Calculated properties

## Co2P (space group Pnma)
rev-vdW-DF2 results
remark: a lower electronic state may exist
shortest Co-Co distance: 2.513 Å
shortest Co-P distance: 2.141 Å
shortest P-P distance: 3.227 Å

## the gas-phase ligand exchange TaF5 + SiH3N(CH3)2 → Ta(N(CH3)2)F4 + SiH3F
ωB97M-V//ωB97X-D3(BJ) results
Eckart tunneling factor at the highest transition state (100 °C): 1
Eckart tunneling factor at the highest transition state (200 °C): 1
Eckart tunneling factor at the highest transition state (300 °C): 1
Eckart tunneling factor at the highest transition state (400 °C): 1

## a-SiO2/a-InGaZnO4 stack (model 2), model's 7 Zn atoms bonded to five O in the amorphous InGaZnO4 in a stack
PBEsol on HSE06 geometries results
remark: atoms' shifts narrowly missed their lab check; one small model of the interface
mean initial-state Zn 2p binding-energy shift (relative to the mean line inside the amorphous InGaZnO4): -0.18 eV
lowest initial-state Zn 2p binding-energy shift (relative to the mean line inside the amorphous InGaZnO4): -0.47 eV
highest initial-state Zn 2p binding-energy shift (relative to the mean line inside the amorphous InGaZnO4): 0.07 eV

## alpha-Al2O3, complex of nitrogen at the oxygen position and carbon at the oxygen position (N_O–C_O), charge 0, spin 1/2, about C1 symmetry, nucleus: Al with 5 O at 1.87 to 2.00 Å and 1 C at 2.04 Å, 2.04 Å from the atom with the most spin
HSE results
remark: the isotropic part lacks core polarization
isotropic ²⁷Al hyperfine coupling a: 41.3 MHz
axial ²⁷Al hyperfine coupling b (A∥ = a + 2b): 6.21 MHz

## polar Pca2₁ ZrO2 containing Lu on 12.5% of cation sites together with compensating O-site vacancies on 3.12% of O sites, fully relaxed, single Zr28Lu4O62 SQS
GGA-PBEsol results
remark: not checked against measurements
mean optical permittivity: 5.33

## a free-standing (011) film of 8 cation layers cut from polar orthorhombic (Pca21) ZrO2, polar axis c, with 1 H2O taken up on each face and 1 × (H⁺ taken off on the positive face and H⁺ added on the negative face) per 38 Å² cell
r2SCAN+rVV10 results
remark: not checked against measurements; rough, as the bare film leaves this phase
energy change from the bare film (per cell, taking up H2O, negative if favorable): -2.735 eV

## aqueous-phase reaction between HCl and In(OH)2(NH2)(H2O) forming NH3 and InCl(OH)2(H2O), undissociated species, c = 1 mol/L, pure H2O as implicit solvent only
ωB97M-V/C-PCM//B3LYP-D4 results
remark: checked against only a few measurements
Gibbs energy of reaction at 25 °C: -53.3 kJ/mol

## gas-phase SiH2Cl2 activation by PtCl2(CO) through oxidative addition to yield PtH(SiHCl2)Cl2(CO)
ωB97X-D3(BJ) results
Hirshfeld charge on the Pt in the first reactant: 0.41 e
Si-H distance (reacting bond in the second reactant): 1.47 Å
Si-H Mayer bond order (reacting bond in the second reactant): 0.94
Hirshfeld charge on the Si in the second reactant: 0.35 e

## 3R-MoS2 (space group R3m), Sn on S's site, on the 3a site with 3 Mo neighbours at a mean 2.40 Å
HSE results
transition level above valence band (0/-1): 0.50 eV
transition level below conduction band (0/-1): 0.84 eV
transition level above valence band (-1/-2): 0.85 eV
transition level below conduction band (-1/-2): 0.49 eV

## low-density a-InGaZnO4 model with ρ = 4.75 g·cm⁻³, O atom (neighbours Zn at 1.91 Å (which has 3 O), In at 2.07 Å (5 O), In at 2.15 Å (3 O); 2.88 Å from the defect) at an O vacancy holding one H (charge 0; as H on metal; the missing O was bonded to 2 In, 1 Ga and 1 Zn; nearest metals Zn at 2.0 Å, Ga at 2.2 Å, In at 2.6 Å, In at 2.9 Å and Ga at 3.2 Å)
HSE06 on r2SCAN geometries results
remark: a learned potential made the glass; this form is never the stable one in HSE06
net s spin on the atom (in its PAW sphere): 0.015 electrons
net p spin on the atom (in its PAW sphere): 0.043 electrons

## Si(001)-(2×1) with its surface layer replaced by Ge, otherwise H-covered, reaction C(CH3)3* → H* + CH2C(CH3)2(g) (β-hydride elimination; the group's β H atom goes to the Ge atom that bore the alkyl) at the two atoms of one dimer (Ge-C(CH3)3 and Ge-H), 2.36 nm² slab cell
r2SCAN+rVV10 results
remark: not checked against measurements
reaction energy (to the separated products): 1.29 eV

## SiO2 (space group P3121), α-quartz structure, in tension along [0001], other stresses relaxed
r²SCAN results
true tensile stress (at 1% tensile strain): 1.03 GPa
true tensile stress (at 2.5% tensile strain): 2.56 GPa
true tensile stress (at 5% tensile strain): 5.00 GPa
true tensile stress (at 7.5% tensile strain): 7.31 GPa
true tensile stress (at 10% tensile strain): 9.76 GPa
true tensile stress (at 12.5% tensile strain): 13.0 GPa

## amorphous oxide with a metal composition of In:Ga:Zn = 5:1:6, O atom (neighbours Zn at 2.12 Å (which has 4 O), In at 2.13 Å (5 O), In at 2.16 Å (5 O), Zn at 2.17 Å (5 O); 2.27 Å from the defect) at an O vacancy (charge +2; the missing O was bonded to 1 In and 3 Zn; nearest metals Zn at 2.0 Å, In at 2.3 Å, Zn at 2.4 Å, Zn at 2.5 Å and In at 3.6 Å)
HSE06 ΔSCF on r2SCAN geometries results
remark: not checked against measurements; a learned potential made the glass; without the cell's charged background, about 0.2 eV higher per unit of positive charge
core-level O 1s binding-energy shift (relative to its element's mean in the defect-free film): 0.30 eV

## c-BN, complex of oxygen at the nitrogen position and carbon at the boron position (O_N–C_B), charge state 0
r²SCAN results
Bader charge of N (mean over 3 atoms 2.0 Å from the defect's centre): -1.92 e
Bader charge of B (mean over 3 atoms 2.0 Å from the defect's centre): 2.24 e
Bader charge of N (mean over 2 atoms 2.7 Å from the defect's centre): -2.20 e
Bader charge of B (mean over 3 atoms 3.2 Å from the defect's centre): 2.20 e
Bader charge of N (mean over 3 atoms 3.3 Å from the defect's centre): -2.20 e

## reaction of HF2⁻ with the cyclic Si(OH)2O(SiH2O)2 cluster in water (strained SiO2 model, breaking the Si–O bond of Si(OH)2-O), explicit solvation by 3 further H2O, 1 mol dm⁻³ etchant, by an associative mechanism
B3LYP-D4/C-PCM results
remark: this method missed its lab check
Gibbs energy rise at 25 °C (between the two points that set ωB97M-V's barrier): 46.2 kJ/mol

## wurtzite GaN with Sc on 33.3% of the cation sites, (0001) film at +3% biaxial strain, one quasi-random Ga32Sc16N48 cell, lowest unconstrained path found for polarization reversal in 48 formula units
r²SCAN results
remark: not checked against measurements
switching barrier: 62.0 meV per formula unit

## Si(100)-(2×1):H,NH2 with one of each on every dimer and all NH2 along the same edge of the row, Si atom (in C3H9Si; bonded to 3 C, and to N of the surface) of the adsorbed product of the step N-H* + SiMe3(NMe2) → N-SiMe3* + HNMe2, adsorbed at a surface density of 0.85 × 10¹⁴ per cm²
r2SCAN ΔSCF on r2SCAN+rVV10 geometries results
remark: not checked against measurements; the product may have lower forms
core-level Si 2p3/2 binding-energy shift (relative to Si bonded to N and 3 C in gaseous SiMe3(NMe2)): -1.06 eV
initial-state part of the Si 2p3/2 shift (relative to Si bonded to N and 3 C in gaseous SiMe3(NMe2)): 0.24 eV
final-state (screening) part of the Si 2p3/2 shift (relative to Si bonded to N and 3 C in gaseous SiMe3(NMe2)): -1.30 eV

## gas-phase reaction Cu(acac)2 + HF → CuF(acac) + Hacac, acac: acetylacetonato
transition-state theory on ωB97M-V//PBE0-D3(BJ) results
remark: not checked against measurements; the saddle lies below the separated products; the barrier from the reactants' complex may be much higher
log10 of the rate per molecule in s⁻¹ under 100 Pa of the co-reactant (200 °C): 1.5
log10 of the rate per molecule in s⁻¹ under 100 Pa of the co-reactant (300 °C): 1.8
log10 of the rate per molecule in s⁻¹ under 100 Pa of the co-reactant (400 °C): 2.0

## free-standing (100) slab of polar orthorhombic (Pca21) HfO2 with 6 cation layers, uncapped slab with 1×2 periodicity, polar axis ∥ c
r2SCAN+rVV10 results
remark: not checked against measurements
mean bond length of O bound to 2 cations (at the surface): 2.01 Å
mean Bader charge of O bound to 2 cations (at the surface): -1.27 e
mean bond length of O bound to 3 cations (at the surface): 2.07 Å
mean Bader charge of O bound to 3 cations (at the surface): -1.30 e
mean bond length of O bound to 4 cations (at the surface): 2.22 Å
mean Bader charge of O bound to 4 cations (at the surface): -1.34 e

## ZnO, nitrogen at the oxygen position (N_O), charge 0, spin 1/2, about Cs symmetry, nucleus: Zn with 3 O at 1.95 to 1.99 Å and 1 N at 1.98 Å, 1.98 Å from the atom with the most spin, mean of 2 alike
PBEsol on HSE06 geometries results
remark: its structure isn't quite that of the measured centre
quadrupole coupling eQVzz/h of ⁶⁷Zn: 6.43 MHz
net spin on the atom (in its Voronoi cell): 0.041 electrons

## gas-phase reaction Al(N(CH3)2)2(iPr-amd) → Al(CH3CH(CH2)NC(CH3)NCH(CH3)CH3)(N(CH3)2) + HN(CH3)2, iPr-amd: N,N'-diisopropylacetamidinate
rev-vdW-DF2//PBE0-D3(BJ) results
remark: not checked against measurements
reaction enthalpy at 298 K: 201.3 kJ/mol

## the reaction cyclo[CH2CH2CH2CH2CHCH]* → cyclo[CH2CH2CH2CHCHCH]* + H* on Ru(0001)
r2SCAN+rVV10//rev-vdW-DF2 results
remark: the same calculation in rev-vdW-DF2 missed its lab check
activation barrier from the adsorbed reactant: 0.10 eV
energy of the transition state relative to the gas-phase reactant: -1.70 eV

## reaction Ni(CH2CHCH2)(Cp)* → Ni(CH2CHCH)(Cp)* + H* on Ni-terminated δ-Ni2Si(100) (axes b < a < c)
harmonic transition-state theory on rev-vdW-DF2 results
remark: this method missed its lab check on barriers
log10 of the forward rate constant in s⁻¹ (200 °C): 9.5
log10 of the forward rate constant in s⁻¹ (300 °C): 10.0
log10 of the forward rate constant in s⁻¹ (400 °C): 10.4
log10 of the backward rate constant in s⁻¹ (300 °C, per site at unit coverages): 10.5
log10 of the reaction probability per collision from the gas (300 °C): 0.0

## dissociation of adsorbed CH3CHCH into adsorbed CH3CCH and H on Co(0001)
optB88-vdW//rev-vdW-DF2 results
remark: the same calculation in rev-vdW-DF2 missed its lab check
activation barrier from the adsorbed reactant: 0.27 eV

## AlH(CH3)2* on γ-TiAl(110) with Al termination
rev-vdW-DF2 results
Al-H bond length within the adsorbate: 1.90 Å

## pair of neutral Si and Ni atoms in vacuum, lowest-energy electronic solution found, vs. two non-interacting atoms
scalar-relativistic r2SCAN results
remark: not checked against measurements
interaction energy (0.2 Å apart): 7484.0 eV
interaction energy (0.25 Å apart): 4746.2 eV
interaction energy (0.3 Å apart): 3096.0 eV
interaction energy (0.35 Å apart): 2096.6 eV
interaction energy (0.4 Å apart): 1461.4 eV
interaction energy (0.45 Å apart): 1045.9 eV

## clean (110) surface of molybdenum, C atom (bonded to 3 H and N; one of 6 alike) of intact adsorbed ZrCp(NMe2)3, adsorbed at a surface density of 0.89 × 10¹⁴ per cm²
r2SCAN ΔSCF on r2SCAN+rVV10 geometries results
remark: its lab check passed, but had no case like this
core-level C 1s binding energy (from the Fermi level, calibrated to one measured line): 285.67 eV

## gaseous TiBr(OMe)3
PBE0-D3(BJ) results
dipole moment: 4.06 D
HOMO energy: -7.65 eV
computed HOMO-LUMO gap: 6.36 eV
zero-point energy: 331.6 kJ/mol
standard entropy at 298 K: 491 J/(mol K)
harmonic wavenumber of the strongest infrared band: 1192 cm-1

## Ge-doped rutile TiO2 (1 Ge replacing Ti in 8 formula units), coherently strained (001) film, biaxial ε_∥ = -2%, C2/m symmetry
r2SCAN+rVV10 results
remark: not checked against measurements
share of O in the valence band edge: 0.99
share of Ti in the conduction band edge: 0.89
share of O in the conduction band edge: 0.07

## GaSb, sodium interstitial defect (Na_i), Δμ_i = 0 for all elements, relative to the elemental phases
rev-vdW-DF2 with HSE06 band edges results
remark: an unsure finite-size correction; a lower state may be missing; not checked against measurements
formation energy with Fermi level in mid gap: 0.28 eV
most stable charge with Fermi level in mid gap: 1 e

## Σ93 (825)[11-2] symmetric tilt grain boundary in fcc Rh
r2SCAN + Landauer transport results
remark: this method missed its lab check; may not be converged
specific resistance: 0.406 fΩ m²
mean electron reflection probability: 48.6 %
Landauer conductance per area: 1.197 ×10¹⁵ S/m²

## amorphous oxide with a metal composition of In:Ga:Zn = 1:3:6, O atom (of a hydroxyl; neighbours Ga at 1.91 Å (which has 5 O), In at 2.23 Å (6 O), Zn at 2.24 Å (6 O); H at 0.994 Å; 0.99 Å from the defect) at interstitial H (charge +1; as a hydroxyl; nearest metals Ga at 2.3 Å, Zn at 2.5 Å, In at 2.6 Å, In at 2.9 Å and Ga at 2.9 Å), broadening width 1 eV, energies corrected to reproduce the experimental peak in ZnO
r2SCAN with half a core hole results
remark: such values missed their lab check; a learned potential made the glass
onset of the O K-edge absorption (where the cross-section reaches 0.25 Mb): 533.82 eV
centroid of the O K-edge absorption (over 528 to 548 eV): 540.53 eV
peak energy of the O K-edge absorption (1st of 3 peaks): 535.7 eV
peak energy of the O K-edge absorption (2nd of 3 peaks): 540.4 eV
peak energy of the O K-edge absorption (3rd of 3 peaks): 546.5 eV